Formula, Symmetry, Case, Theory, Electronic density of states near the Fermi level (within about 0.2 eV) [states/eV per atom]
TiAs, #194, "ε_[1-100] = -1.5%, uniaxial", r2SCAN+rVV10, 0.459